DFT results

| formula | symmetry | theory | average volume per atom [Å3/atom] |
|---|---|---|---|
| ordered Ti0.75Zr0.25 | Cmmm | r2SCAN | 18.9 |